| Formula | Symmetry | Case | Functional | Remark | Result |
|---|---|---|---|---|---|
| HfZrO4 | Pc | Sr on Hf's site next to Ta on Hf's site, polar orthorhombic phase, Hf and Zr in alternate (001) planes, charge 0, spin 1/2, about C1 symmetry, nucleus: Ta with 7 O at 1.85 to 2.28 Å, part of the defect, 3.74 Å from the atom with the most spin | DD-PBE0 on HSE06 geometries | this charge is never the stable one | spin-up minus spin-down electron count in the atom's Voronoi cell 0.000 electrons |
| reaction Rh(CO)* → Rh* + CO* on Si-terminated MnP-type RhSi(011) (axes b < a < c) precovered with 2.5 Cl per nm² | - | in-plane cell area 1.58 nm² | r2SCAN+rVV10//rev-vdW-DF2 | this method puts whole depositions too far uphill | ΔE_rxn (species adsorbed separately) 0.83 eV |
| single Ru adatom on clean InAs(110) | - | - | rev-vdW-DF2 | the same calculation in r2SCAN+rVV10 missed its lab check on barriers; the adatom is metastable, as it's lower once it enters or rearranges the surface; it may sink or react before it hops; functionals disagree on its spin | E_d (hopping, easiest direction) 0.876 eV |
| periodic (101) heterostructure of rutile-structured TiO₂ and SnO₂ | - | alternating 3 and 1 cation planes, zero stress, space group Pc, ideal rutile axes | PBEsol | not checked against measurements; the rutile cell can't hold a distortion that may lower it | a-axis length 4.643 Å; b lattice parameter 4.648 Å; unit-cell edge length c 3.021 Å; V/f.u. 32.60 Å3; maximum absolute deviation of the lattice angles α, β, γ from 90° 0.1 deg |
| monoclinic HfO₂ | P2₁/c, #14 | complex formed by a C dopant on an O site and a Ta dopant on a Hf site, charge +3, on the O site with 3 Hf at 2.04 to 2.14 Å, atom: Ta with 6 O at 1.96 to 2.29 Å and 1 C at 2.03 Å, part of the defect | PBEsol ΔSCF on r2SCAN geometries | such values missed their lab check, which had only other elements; the frozen core may make Ta's shifts 10 to 20% too large | Ta 4f core-level shift with respect to Ta_Hf in the +1 charge state -0.30 eV |
| SiO2 on Si0.75Ge0.25(110) strained to Si | - | added B atom (bonded to 2 O at 1.36 Å and 1 Si at 2.07 Å; 1.1 Å into the amorphous SiO2 from the interface) at a Si dangling bond (backed by two O and one Si) with B in place of the Si (charge 0; 1.1 Å into the amorphous SiO2 from the interface) in a stack | HSE06 | one small model of the interface | ground-state B partial charge from intrinsic atomic orbitals 0.42 e |
| Cl on the N site at the (11-21) twin boundary in WC-type TaN | - | 0.66 nm² per solute atom | r²SCAN | not checked against measurements; the host has moments that may be an artifact | Rice-Wang change in work of separation per solute atom, solute left in its as-cleaved position (negative if embrittling) -4.19 eV; ΔW_sep per unit area, no solute redistribution after cleavage -1.02 J m-2; segregation energy at the free surface without solute redistribution after cleavage, zero at a substitutional site in bulk TaN (negative = segregates) -5.70 eV |
| conversion of adsorbed Ru(acac)2(CO)₂ into adsorbed Ru(CH₃C(O)CHC(CH₂)O)(acac)(CO)₂ plus adsorbed H on Ru(0001) covered beforehand with 13.2 Al per nm² | - | 1.59 nm² cell, acac: acetylacetonate | r2SCAN+rVV10//rev-vdW-DF2 | the same calculation in rev-vdW-DF2 missed its lab check on clean surfaces' barriers; the surface itself rearranges; the search may have missed a lower arrangement of the layer | activation barrier relative to the adsorbed reactant 1.59 eV |
| bare Mo(110) substrate | - | ordered monolayer of the phosphonic acid C11H25O3P (R-PO(OH)2 → RPO3H* + ½ H2, R = undecyl), 1-molecule cell, 3.58 molecules/nm² | rev-vdW-DF2 | - | mean number of adsorbate–substrate bonds 3 per molecule |
| H/Si(110) (H-capped everywhere but the reacting site) | - | band of the Si-H stretch of SiH bonded to three Si (2 modes per cell) beside the reacting site before the step SiH2Cl2(g) → SiH2Cl* + Cl* (at two bonded surface atoms (bare Ge and bare Ge)), in-plane cell area of 1.3 nm² | PBEsol | - | harmonic vibrational frequency (intensity-weighted average) 2078 1/cm |
| gas-phase dissociation Sb(OH)(OiPr)2 → Sb(OH)(OiPr) + OiPr | - | - | ωB97M-V//ωB97X-D3(BJ) | not checked against measurements | bond cleavage energy at 0 K 3.36 eV |
| ZrO₂ | Pca2₁, #29 | polar orthorhombic structure with a > c > b, pulled along [010], all other stress components relaxed to zero | PBEsol | not checked against measurements | engineering strain at the peak of the tensile stress–strain curve 15 % |
| the aqueous oxidation of the Ge-Si bond of GeH(SiH3)(OH)-SiH3 (a cluster model of SiGe) by peracetic acid with HF | - | 3 further explicit waters, etchant at 1 mol/L, its parts already together, multistep oxidation | LC-ωPBE-D3(BJ)/SMD//B3LYP-D4 | this method missed its lab check | complexation free energy at 25 °C (reactant complex minus separated reactants) 17.1 kJ/mol; Gibbs free energy of the first transition state (Si-O bond formation and 3 H transfers) relative to the separated reactants at 25 °C 65.1 kJ/mol; ΔG(INT) vs. separated reactants (bond intact, 25 °C) 65.9 kJ/mol; Gibbs energy of the second transition state relative to the separated reactants (Ge-O forms, Ge-Si breaks, O-O breaks and 3 H transfers, 25 °C) 99.4 kJ/mol; ΔG_PC relative to isolated reactants (T = 25 °C) -435.0 kJ/mol |
| zinc-blende GaP | - | Cu dopant on a Ga site, total magnetic moment 1 μB for q = -1 and 0 μB for q = -2 | HISS | such values missed their lab check | E(q = -1, R_eq of q = -2) − E(q = -1, R_eq of q = -1) 0.15 eV; HR factor, q = -1, starting at the q = -2 geometry 7.0; effective harmonic phonon energy of the q = -1 potential energy curve in the -1/-2 configuration coordinate diagram 19 meV; E(q = -2, R_eq of q = -1) − E(q = -2, R_eq of q = -2) 0.15 eV; HR factor, q = -2, starting at the q = -1 geometry 7.0; effective harmonic phonon energy of the q = -2 potential energy curve in the -1/-2 configuration coordinate diagram 20 meV |
| gaseous SBr2 | - | name: sulfur dibromide | G0W0@ωB97X-D3(BJ)//ωB97X-D3(BJ) | not checked against measurements | BE of occupied level 7 (levels counted from the highest, degeneracies grouped) 21.2 eV; BE of occupied level 8 (levels counted from the highest, degeneracies grouped) 25.0 eV; BE of occupied level 9 (levels counted from the highest, degeneracies grouped) 26.6 eV |
| CaF₂ | Fm-3m, #225 | interstitial Ar | DD-RSH-CAM | - | d_min(Ar–F), q = 0 2.51 Å |
| ordered Ga₀.₅Al₀.₅Sb | P-4m2, #115 | Re dopant on an Al site, ordered alloy | r2SCAN+rVV10 | - | d_min(Re–Sb), q = +1 2.59 Å; rhenium displacement from the lattice site in the +1 charge state 0.06 Å; d_min(Re–Sb), q = 0 2.58 Å; rhenium displacement from the lattice site in the 0 charge state 0.03 Å |
| splitting of surface-bound Si₂H₆ into adsorbed SiH₃SiH₂ and one hydrogen adatom on the silicon-terminated (110) face of Mo₃Si precovered with 7.4 bromine atoms per square nanometer | - | in-plane cell area 1.35 nm² | harmonic transition-state theory on RPBE//rev-vdW-DF2 | the layer rearranges into a higher form than its reference, and a lower one may exist; the reactant is unbound in this method, so this means little | log10(k_f/s⁻¹) at 200 °C -7.0; log10(k_f/s⁻¹) at 300 °C -3.9; log10(k_f/s⁻¹) at 400 °C -1.7 |
| α-cristobalite SiO2(101) with 4.9 single silanols per nm² | - | reaction Si-O-H* + InMe3 → Si-O-InMe2* + CH4 (next cycle's ligand exchange; following O-H* + SiCl4 → O-SiCl3* + HCl and then O-SiCl3* + H2O → O-SiCl2(OH)* + HCl and then O-SiCl2(OH)* + H2O → O-SiCl(OH)2* + HCl and then O-SiCl(OH)2* + H2O → O-Si(OH)3* + HCl; the grafted Si is bonded to one O of the surface), 1.63 nm² cell | r2SCAN+rVV10 | not checked against measurements | reactant E_ad (negative for exothermic adsorption) -0.91 eV; final-state energy with the by-product desorbed, referenced to the isolated reactants -1.57 eV; E(separated products) − E(separated reactants) at the best site found -1.86 eV; reaction energy ΔE_r before product desorption, referenced to the separated reactants -1.74 eV; desorption energy E_des of the gaseous product 0.17 eV |
| the aqueous equilibrium [Sb(HO2)(OH)5]⁻ ⇌ [Sb(O2)(OH)5]²⁻ + H⁺ | - | ligand, in any protonation state: peroxide | r2SCAN-D4/SMD//B3LYP-D4 with no outer waters and a literature proton hydration energy | the same calculation in ωB97M-V/SMD missed its lab check; the method's mean absolute error on like measurements is 4.0 log units | ionisation constant pKa at 25 °C 18.5 |
| bare wurtzite ZnO(10-10) | - | ordered monolayer of the phosphonic acid C12H24F3O3P (R-PO(OH)2 → RPO3H* + H*, R = 12,12,12-trifluorododecyl, H* on a surface anion), 3.98 molecules per nm², 2 per cell | BEEF-vdW on rev-vdW-DF2 geometries | not checked against measurements; protons moved, so the layer isn't quite the equation's product | grafting energy per molecule from the vapour onto the ungrafted surface (favourable when negative) -3.31 eV |
| bare α-Al₂O₃ (0001) substrate | - | surface Al atom (bonded to 3 O, and to S of the adsorbate; 0.4 Å above the adsorbate-free surface's top heavy atom) beside adsorbed atomic S, at a coverage of 0.73/nm² | r2SCAN ΔSCF on r2SCAN+rVV10 geometries | its lab check passed, but had no case like this | Al 2p3/2 CLS relative to the substrate component 0.13 eV; initial-state Al 2p3/2 chemical shift referenced to the substrate signal -0.05 eV; final-state term of ΔE_B(Al 2p3/2) relative to the substrate peak 0.18 eV |
| 4H-SiC (P63mc) doped with selenium to 3.0×10²¹ cm⁻³ (6.25% of the silicon sites) | - | periodic array of neutral dopants, site beside 4 C (quasi-cubic), at the undoped r2SCAN lattice, site symmetry m | r²SCAN | not checked against measurements; another form is close in energy, and other methods may prefer it | average Se nearest-neighbor distance 2.083 Å; shortest bond length around Se 1.940 Å; maximum nearest-neighbor (NN) distance d_max of Se 2.445 Å; off-site displacement of the selenium atom 0.17 Å; ⟨d_NN⟩ of the replaced atom in the pure host 1.885 Å; average linear lattice strain if the cell were allowed to relax 0.789 % |
| amorphous In-Ga-Zn oxide (In:Ga:Zn = 4:1:1) | - | In atom (bonded to 4 O; 2.56 Å from the defect) at interstitial H (charge +1; as a hydroxyl; nearest metals Zn at 2.4 Å, Ga at 2.5 Å, In at 2.6 Å, In at 2.8 Å and In at 2.9 Å) | LAK on r2SCAN geometries | such values missed their lab check, which had only other elements; a learned potential made the glass | ¹¹⁵In NMR quadrupolar coupling parameter C_Q -264 MHz |
| adsorbed AlH₂(Me-amd) on cobalt (0001) | - | Me-amd: N,N'-dimethylacetamidinate | r2SCAN+rVV10//rev-vdW-DF2 | the same calculation in rev-vdW-DF2 missed its lab check | adsorption energy E_ads (negative = bound) -2.47 eV; ΔE_form (ref. Al(s), CH₄(g), NH₃(g), H₂(g)) 2.29 eV |
| MoSi₂ | P6₂22, #180 | C40 crystal, shear plane (11-21), shear direction [1-100], cell otherwise free to relax | r²SCAN | treated as a metal, though r2SCAN gives it a small gap | ΔV/V_0 at shear strain γ = 1.4% 0.0 %; ΔV/V_0 at shear strain γ = 3.5% 0.1 %; ΔV/V_0 at shear strain γ = 7% 0.4 %; ΔV/V_0 at shear strain γ = 10.5% 0.9 %; ΔV/V_0 at shear strain γ = 14% 1.6 %; ΔV/V_0 at shear strain γ = 17.5% 2.5 % |
| Ge(110) with a monolayer of H (one on each outermost Ge atom) | - | etch step (*Ge)Ge(OH)3 + H2O(g) → *GeH + Ge(OH)4(g) (H2O breaking the last Ge-Ge back bond; once the site has reacted with 2 H2O), simulation cell of 1.36 nm² | r2SCAN+rVV10 | may include the relief of strain in an etched pit; other bonds change too | outward dipole difference per cell, μ_final − μ_initial, between the surfaces after and before the step, with any gaseous product desorbed -0.06 e Å |
| bare β-Si₃N₄ (0001) surface | - | Si atom (in Cl2HSi; bonded to H and 2 Cl, and to N of the surface) of reacted SiHCl3 (split into Cl2HSi (on N and Si) and Cl (on Si)), at a coverage of 0.67/nm² | HSE06 ΔSCF on r2SCAN+rVV10 geometries | its lab check passed, but had no case like this; the surface is metastable, as it has a lower form; other products may be lower | BE(Si 2p3/2) relative to E_vac of the surface prior to adsorption (single-line experimental calibration) 108.49 eV; Si 2p3/2 CLS relative to the substrate component 1.68 eV |
| the reaction Cu(dmap)2* + H* → Cu(dmap)* + Hdmap* on Al-terminated θ-CuAl2(001) precovered with 16.4 H per nm² | - | 1.83 nm² cell, Hdmap: 1-dimethylamino-2-propanol, dmap: 1-dimethylamino-2-propoxide | harmonic transition-state theory on r2SCAN+rVV10//rev-vdW-DF2 | the same calculation in rev-vdW-DF2 missed its lab check on clean surfaces' barriers; the surface itself rearranges; a bond is so stretched that an adsorbate may be little more than its pieces; the layer rearranges into a higher form than its reference, and a lower one may exist; an adsorbed state may be short-lived; it may split as it lands; the barrier may be far too high, as the path may not begin at the reactant's lowest pose; may include a further rebuilding of the surface; may be too fast, as any rise to the separated fragments isn't counted | log10 of the forward rate constant in s⁻¹ at 200 °C, per site at unit coverages -24.8; log10 of the forward rate constant in s⁻¹ at 300 °C, per site at unit coverages -18.2; log10 of the forward rate constant in s⁻¹ at 400 °C, per site at unit coverages -13.5 |
| amorphous ternary oxide containing indium and zinc in a mole ratio of 1 to 2 | - | In atom (bonded to 6 O at 2.06 to 2.46 Å), no defects, quench #7 | LAK on r2SCAN geometries | such values missed their lab check, which had only other elements; a learned potential made the glass | ¹¹⁵In NMR quadrupolar coupling parameter C_Q -268 MHz |
| individual Ge atom on the (0001) surface of Re | - | - | r2SCAN+rVV10 | this method missed its lab check on barriers | E_d (hopping, easiest direction) 0.198 eV |
| gas-phase dissociation HfF2(NMe2)⁺ → HfF2 + NMe2⁺ (rearranged) | - | - | ωB97M-V//ωB97X-D3(BJ) | not checked against measurements; the spin-orbit correction may lower a closed shell slightly too much | dissociation energy D_0 2.75 eV |